DFT results

One He atom captured by the Al monovacancy in cubic CoAl (#221) (He next to 8 Co and 6 Al) was studied in DFT (r2SCAN) (remark: not checked against measurements; run without spin, though r2SCAN would give the crystal moments), where its binding energy of interstitial helium to the vacancy excluding ZPE (positive for attraction) equals 3.84 eV and its vacancy trapping energy of interstitial helium with zero-point correction (positive when trapping is favorable) equals 3.84 eV.
Within LAK on r2SCAN geometries, an O atom (bonded to 1 In and 2 Ga; 3.67 Å from the defect) at interstitial H (charge -1; as a hydroxyl; nearest metals Ga at 2.3 Å, Ga at 2.7 Å, Ga at 2.7 Å, Ga at 2.7 Å and In at 2.8 Å) in amorphous oxide of In and Ga in the atomic ratio 1:5 (remark: such values missed their lab check; a learned potential made the glass; metals trap two of the electrons, and in HSE06 such forms are almost never as stable as charge +1; includes a lasting rearrangement of the glass) is found to have a NQCC C_Q for ¹⁷O of 4.06 MHz.
single Re atom on suspended single-layer 1T-SnS₂ with one V_S in the top face (where it lands from below) was studied in r2SCAN+rVV10 (remark: this method missed its lab check), where its z − z_mid, with z_mid the mid-plane of the sheet equals -1.94 Å.
Within r2SCAN on HSE06 geometries, Ni at the Al position in corundum (Al₂O₃) (charge -2, spin 1/2, about C1 symmetry, nucleus: O with 3 Al at 1.77 to 1.87 Å, 2.37 Å from the atom with the most spin) (remark: in a test radical the isotropic part was over 25% off the all-electron value) is found to have a ¹⁷O A_iso of 0.19 MHz and an anisotropic part b of the ¹⁷O hyperfine interaction (A∥ = a_iso + 2b) of -1.51 MHz.
Within r2SCAN+rVV10, the reaction Si-H* + AlCl3 → Si-AlCl2* + HCl (ligand exchange on a hydrogen-ended surface) on Si0.5Ge0.5(100)-(2×1), with one H on each dimer atom (1.22 nm² cell) (remark: one random arrangement of the alloy) is found to have a zero-point energy correction to the activation energy from the adsorbed state of -0.09 eV, a ZPE correction to the apparent activation barrier, measured from the separated reactants of -0.07 eV, a change in zero-point energy on adsorption, before reaction of 0.02 eV and a ZPE(separated products) − ZPE(separated reactants) of -0.04 eV.
The Fe–Be complex (Fe(Ga)–Beᵢ) in GaN (charge +1, spin 2, about Cs symmetry, nucleus: Fe with 4 N at 1.93 to 2.19 Å and 1 Be at 2.24 Å, part of the defect and with the most spin) was studied in r2SCAN on HSE06 geometries (remark: transition-metal guests' couplings missed their lab check; the orbital term is left out, and may be large), where its isotropic ⁵⁷Fe hyperfine coupling constant A_iso equals -2.24 MHz and its anisotropic ⁵⁷Fe hyperfine coupling constant b (A∥ = a + 2b) equals 4.92 MHz.
Within TASK on r2SCAN geometries, MgZnO₂ (Pmc2₁) containing 6.6×10²⁰ cm⁻³ Cl dopants on O sites (Cl occupancy of 1.56% of the O sites) (ordered alloy, periodic array of neutral dopants, site beside 2 Mg and 2 Zn, at the undoped r2SCAN lattice, site symmetry m, no spin-orbit coupling) (remark: the same calculation in HSE06 missed its lab check; another form is close in energy, and other methods may prefer it) is found to have a Burstein–Moss shift ΔEBM (undoped host, rigid bands, same electron concentration) of 0.695 eV, a rigid-band conductivity effective mass of the pure host at the same free-electron density of 0.459 m0 and an unscreened plasma energy Ep for an equal density of conduction electrons in the frozen band structure of the undoped crystal of 1.41 eV.
Within RPBE//r2SCAN+rVV10, the reaction 1/2 O2(g) → O(surface) on O/Cl-Ge(111) (one Cl atop every surface Ge, 0.8 O per nm²) (1.25 nm² cell) (remark: r2SCAN+rVV10 missed its lab check on metals; a rebuilt layer, which a real surface needn't reach) is found to have an average ΔE of reaction over the coverage range from zero to the present coverage of -0.88 eV.
The etch step (*C)2(*CH)CH + HF(g) → (*C)2CHF + *CH2 (HF breaking the C-C dimer bond) on diamond(100)-(2×1), with one H on each dimer atom (1.01 nm² cell) was studied in rev-vdW-DF2//r2SCAN+rVV10 (remark: not checked against measurements), where its ΔE_ads prior to reaction (< 0 when bound) equals -0.13 eV and its ΔE (separated reactants → product) equals 1.52 eV.
Within HSE06 on r2SCAN geometries, an O atom (bonded to 2 In and 2 Zn; 3.73 Å from the defect) at interstitial H (charge -1; as a hydroxyl; nearest metals Zn at 2.4 Å, Zn at 2.4 Å, Zn at 2.5 Å, Zn at 2.6 Å and Zn at 2.6 Å) in amorphous oxide of In and Zn in the atomic ratio 1:5 (remark: such values missed their lab check; a learned potential made the glass; it may ionize in a larger cell; metals trap two of the electrons, and in HSE06 such forms are almost never as stable as charge +1; includes a lasting rearrangement of the glass) is found to have a NQCC C_Q for ¹⁷O of 2.97 MHz.
The Al–vacancy complex (Al(Si)–V(O)) in hafnon (HfSiO₄) (charge 0, spin 1/2, about Cs symmetry, nucleus: Si with 4 O at 1.63 to 1.65 Å, 5.46 Å from the atom with the most spin) was studied in hybrid DFT (HSE06) (remark: the isotropic part lacks core polarization), where its smallest-magnitude principal value of the ²⁹Si hyperfine tensor equals -16.9 MHz, its ²⁹Si A-tensor principal component of second-largest magnitude equals -17.0 MHz and its largest-magnitude principal value of the ²⁹Si hyperfine tensor equals -19.0 MHz.
The N–vacancy complex (N(B)–V(B)) in h-BN (#194) (at the measured lattice, charge 0, spin 1/2, about Cs symmetry, nucleus: N with 3 N at 1.23 to 1.39 Å, part of the defect, 3.92 Å from the atom with the most spin) was studied in DD-PBE0 on HSE06 geometries, where its isotropic ¹⁴N hfcc equals -0.60 MHz, its axial part b of the ¹⁴N hyperfine interaction (A∥ = a_iso + 2b) equals 0.19 MHz, its ¹⁴N quadrupole coupling constant e²qQ/h equals 1.50 MHz and its spin density integrated over the atom's Voronoi cell equals -0.002 electrons.
[BaF(OH)(H₂O)₄] in water (roughly pentagonal pyramidal, singlet) was studied in ωB97M-V/SMD//B3LYP-D4 with no outer waters, where its highest occupied MO energy equals -10.028 eV, its LUMO energy level (E_LUMO, potentially a diffuse state) equals 0.324 eV, its ΔG_solv (implicit solvent) equals -181.4 kJ mol⁻¹ and its total dipole μ_tot equals 14.85 D.
an extra B atom in amorphous TaN (in one cell, at the most stable site, with nearby atoms Ta 2.13, Ta 2.14, Ta 2.20, Ta 2.27, Ta 2.31, Ta 2.42 Å away) was studied in DFT (r2SCAN) (remark: a most stable site has a host atom moved to another place, and a lower one may have been missed; a learned potential made the glass), where its Bader effective charge of B equals -1.67 e, its approximate partial volume of B equals 6.6 Å3 and its largest displacement of any host atom (here N) equals 3.80 Å.
An In atom (bonded to 5 O and 1 H; to 6 O without the defect; 2.10 Å from the defect) at interstitial H (charge -1; as H on metal; nearest metals Ga at 1.7 Å, In at 2.1 Å, In at 2.1 Å, In at 2.9 Å and Ga at 3.2 Å) in non-crystalline In–Ga–Zn oxide with [In]:[Ga]:[Zn] = 3:2:1 was studied in HSE06 on r2SCAN geometries (remark: such values missed their lab check, which had only other elements; a learned potential made the glass; usually not the lowest form at this charge), where its ¹¹⁵In NQCC (C_Q) equals 236 MHz.
the Mg_Sc substitutional defect in the Σ11(113)[1-10] STGB of AuCu3-type Al₃Sc (one solute atom per 1.11 nm²) was studied in RPBE (remark: not checked against measurements), where its E_seg,min (from a substitutional site in bulk Al₃Sc, negative if bound) equals -0.59 eV.